clean W(100), one impact of a neutral 15 eV He atom, incident along the normal, on a line that passes 1.21 Å from W at the top and 1.58 Å from W at the top, slab at 0 K, depths below the host's highest atom, negative above it / r2SCAN molecular dynamics (remark: one trajectory, not a mean) / kinetic energy of the substrate at t = 0.5 fs 0.00 eV / kinetic energy of the substrate at t = 2.9 fs 0.00 eV / kinetic energy of the substrate at t = 5.4 fs 0.00 eV / kinetic energy of the substrate at t = 7.8 fs 0.00 eV / kinetic energy of the substrate at t = 10.5 fs 0.02 eV / kinetic energy of the substrate at t = 14 fs 0.22 eV